Computed values

At the PET-OMat, by classical dynamics at 300 K level, hexagonal Li<sub>2</sub>MnF<sub>6</sub> (space group P6<sub>2</sub>22) (temperature: 800) shows a linear thermal expansion at 300 K in dynamics under a universal potential of 1.4 10⁻⁶/K.
According to r2SCAN meta-GGA, rhombohedral K<sub>3</sub>Ag<sub>3</sub>Bi<sub>2</sub> (space group R-3m) has a net moment of 0.00 μB per atom.
According to HSE06 hybrid DFT, hexagonal NaZnAs (space group P-6m2) has a calculated band gap of 0.87 eV.
According to DFT (PBE), monoclinic Sc<sub>2</sub>O<sub>3</sub> (space group C2/c) has an energy of formation of -3.42 eV per atom. Experimentally, Sc2O3 (Ia-3) has a formation enthalpy of -1870 kJ/mol, or -3.87 eV/atom.
According to r2SCAN meta-GGA, tetragonal BaMgMnBi<sub>2</sub> (space group I-4m2) has a calculated band gap of 0.32 eV.
At the DFT (PBE) level, orthorhombic W<sub>9</sub>Ir<sub>9</sub>B<sub>2</sub> (space group Imm2) shows an energy of formation of -0.29 eV per atom.
According to r2SCAN meta-GGA, cubic GdB<sub>9</sub> (space group Pm-3m) has a largest atomic moment of 6.71 μB, a magnetisation of 0.00 T, a size of the spin polarisation at Fermi level of 0.0 % and a lead of parallel spins over the best other order of -56 meV per magnetic atom.
According to r2SCAN meta-GGA, tetragonal NaMn<sub>4</sub>P<sub>3</sub> (space group P4/mmm) has a density of 3.76 g/cm³, an energy above competing phases of 46 meV/atom and a cohesive energy of 3.59 eV/atom.
At the r2SCAN meta-GGA level, VCoP2 (space group P-3m1) shows a net moment of 0.00 μB per atom.
At the HSE06 hybrid DFT level, orthorhombic KWSbO<sub>6</sub> (space group Ima2) shows a calculated band gap of 4.45 eV.
At the PBEsol+DMFT at 600 K level, trigonal Cr<sub>3</sub>SeBr<sub>7</sub> (space group P3m1) shows a magnetic ions' share of the states at the poorer edge of the gap by DMFT, taken as 0 if there is no gap or a wide band sets it of 62 % and a mean lasting moment of the Cr atoms by DMFT of 3.2 μB.
According to DFT (PBE), tetragonal LiMnVF<sub>6</sub> (space group P4<sub>2</sub>nm) has an energy of formation of -2.71 eV per atom.
At the r2SCAN meta-GGA level, Cu6TiWS8 (space group F-43m) shows a volume of 20.1 Å³ per atom.
At the r2SCAN meta-GGA level, tetragonal KCo<sub>4</sub>InAs<sub>4</sub> (space group P4/mmm) shows an energy of formation of -0.20 eV per atom.
At the r2SCAN meta-GGA level, TlGaMo2O8 (space group P-3m1) shows an energy of formation of -1.98 eV per atom.
According to r2SCAN meta-GGA, triclinic Sr<sub>2</sub>CmTaO<sub>6</sub> (space group P1) has a density of 7.93 g/cm³, an energy above competing phases of 25 meV/atom and a cohesive energy of 6.56 eV/atom.
At the DFT (PBEsol) level, BaCdSi (space group P-6m2) shows a logarithmic mean energy of the phonons that couple of 11.0 meV, a London penetration depth without defects of 147 nm, a coherence length without defects of 1370 nm and a product of λ and the phonons' mean square energy of 94 meV².
At the HSEsol level, tetragonal BaAg<sub>2</sub>S<sub>2</sub> (space group I4/mmm) shows an energy of formation of -1.02 eV per atom.
At the HSE06+D3 level, trigonal Bi<sub>2</sub>O<sub>3</sub> (space group P31c) shows an energy of formation of -1.15 eV per atom. In the lab, Bi2O3 (P21/c) shows a formation enthalpy of -584 kJ/mol.
According to r2SCAN meta-GGA, monoclinic Ba<sub>2</sub>LaAuO<sub>6</sub> (space group C2/m) has a density of 7.39 g/cm³.
At the r2SCAN meta-GGA level, VMoAl6 (space group P4/mmm) (no spin) shows an energy of formation of -0.32 eV per atom.
According to a learned potential, on a structure that the potential relaxed and DFT didn't, monoclinic Na<sub>3</sub>Li<sub>5</sub>Si<sub>8</sub>O<sub>20</sub> (space group P2) has a volume by a learned potential, on a structure that it relaxed and DFT didn't of 11.51 Å³ per atom, a formation energy by a learned potential, on a structure that it relaxed and DFT didn't of -2.882 eV per atom and an energy above rivals by a learned potential, on a structure that it relaxed and DFT didn't of 58 meV per atom.
At the r2SCAN+U level, tetragonal Rb<sub>2</sub>CuMnF<sub>6</sub> (space group I4/mmm) shows a largest atomic moment of 4.09 μB, a magnetisation of 0.32 T and a lead of parallel spins over the best other order of 1 meV per magnetic atom.
According to r2SCAN+rVV10, Gd2Cu4GeSi3 (space group P4/mmm) has a volume of 15.9 Å³ per atom.